DFT results

wurtzite GaN (space group P63mc), Si on N's site, neutral, 1 unpaired electron, 1e20 defects/cm³ by PBEsol (partly with r²SCAN force constants) + T-matrix and Boltzmann transport (remark: the same calculation in r2SCAN missed its lab check; leaves out scattering by the defect's spin or reorientation; the change in the bonds probably reaches beyond the atoms calculated; from a small supercell, whose images affect the defect strongly) -> average phonon-defect scattering rate at 1 THz due to the mass difference only 0.0019 ns⁻¹, average phonon-defect scattering rate at 1.5 THz due to the mass difference only 0.0098 ns⁻¹, average phonon-defect scattering rate at 2 THz due to the mass difference only 0.031 ns⁻¹, average phonon-defect scattering rate at 3 THz due to the mass difference only 0.17 ns⁻¹, average phonon-defect scattering rate at 4 THz due to the mass difference only 0.78 ns⁻¹, average phonon-defect scattering rate at 6 THz due to the mass difference only 0.77 ns⁻¹